Simulation summary

Within r2SCAN meta-GGA, Ca₅Pt₂Sb (I4/mcm, No. 140) is found to have a bulk modulus of 43 GPa.
ZnMn₃O₇·3H₂O (R3̄, No. 148) was studied in r²SCAN+U+rVV10, where its site moments (Mn) equals 2.61 μB.
Sr₂CaNi₇B₂ (R3̄m, No. 166) was studied in r2SCAN meta-GGA, where its absorption of a small sphere in water (400 to 700 nm) equals 22 μm²/μm³ and its absorption of a small sphere in water (700 to 1350 nm) equals 5.4 μm²/μm³.
(H₃O)Ga(H₅O₂)F₅·2H₂O (Pc, No. 7) was studied in r²SCAN+rVV10, where its electron mass (along b) equals 0.53 m_e, its electron mass (at 23° from a) equals 0.57 m_e and its electron mass (at 7° from [101]) equals 0.59 m_e.
Within r²SCAN+rVV10, Rb₂Ac₂HfSe₆ (C2/m, No. 12) is found to have a formation energy of -1.9 eV per atom.
Within r2SCAN meta-GGA, CsN₃S₂O₄ (P2₁/c, No. 14) is found to have an energy above hull of 306 meV/atom, a cohesive energy of 4.00 eV/atom and a density of 2.72 g/cm³.
Within r²SCAN shifted to the HSE06 gap, LaNpN3 (Imma) is found to have a refractive index at 589 nm (along a) of 3.67, a refractive index at 589 nm (along b) of 3.69 and a refractive index at 589 nm (along c) of 3.77.
Within r2SCAN meta-GGA, NbV₄Mo₃ (Pmmm, No. 47) is found to have an elastic constant (C44) of 85.9 GPa, an elastic constant (C55) of 21.3 GPa and an elastic constant (C66) of 15.6 GPa.
KDy(CO₃)₂ (C2/c, No. 15) was studied in HSE06 hybrid DFT (remark: 4f levels left out), where its calculated least direct gap equals 6.24 eV.
Within r2SCAN meta-GGA, MnSc3Se6 (R3) is found to have a calculated whole band gap of the insulating spin of 1.47 eV.
Within HSE06 hybrid DFT, Cd₂OTe (I4̄2d, No. 122) is found to have a calculated least direct gap of 0.61 eV, a calculated band gap with spin-orbit coupling of 0.39 eV and a calculated least direct gap with spin-orbit coupling of 0.52 eV.
Within r²SCAN+U, BaCoO₂Br (Cmcm, No. 63) is found to have an electron density of states mass of 4.9 m_e, an effective density of conduction states at 300 K of 2.7e+20 per cm³, a distance to the next conduction band of its spin of 0.49 eV, a hole mass of 6.8 m_e, a hole density of states mass of 11 m_e and an effective density of valence states at 300 K of 8.7e+20 per cm³.